adsorbed rhodium cluster of 5 atoms on clean TiC(100), lowest-energy flat-lying configuration by r²SCAN+rVV10 -> r_min(Rh-Rh) within the cluster 2.57 Å, minimum distance to surface C atoms 1.90 Å, net Bader charge of the cluster -0.88 e, Hirshfeld net spin population N↑ − N↓ of the cluster 2.1 μ_B, adhesion energy from a single-point free-cluster reference at the supported geometry (positive if bound) 14.13 eV